{"compound": "Mg₂CuAlTe₄", "space_group": "I-42m", "method": "r2SCAN", "K0 [GPa]": 45}
{"compound": "Cd₃Zn₃S₂Te₄", "space_group": "P3m1", "method": "PET-OMat-S (machine-learned potential)", "softest optical mode frequency at q = 0 (negative if unstable) [cm-1]": 22.33}
{"compound": "FeGe₂F₆", "space_group": "P-1", "system": "-3% (001) biaxial strain", "method": "r2SCAN", "maximum atom-resolved spin moment [μ_B]": 3.710}
{"compound": "FeCo4Ni", "space_group": "P6/mmm", "method": "rVV10", "K0 [GPa]": 196}
{"compound": "CoCu₂", "space_group": "I4/mmm", "method": "PBEsol", "a [Å]": 2.452, "lattice parameter c [Å]": 11.02, "calculated density [g/cm³]": 9.329, "average nearest-neighbor distance ⟨dNN⟩ [Å]": 2.452}
{"compound": "NbV5", "space_group": "P-3m1", "method": "HLE17", "computed energy band gap [eV]": 0.00}
{"compound": "SnPt₃Te₈", "space_group": "C2/m", "method": "r2SCAN-L", "remark": "doubtful: it includes the strain energy of another functional's geometry", "energy relative to the ordered P-3m1 structure [meV per atom]": 8.097}
{"compound": "HgMoO₄", "space_group": "P2/c", "method": "HSE06+BSE", "binding energy of the lowest zero-momentum exciton [eV]": 0.403, "energy of the first bright exciton [eV]": 2.869, "reflectance at 589 nm [%]": 20.38, "RI at 589 nm": 2.646}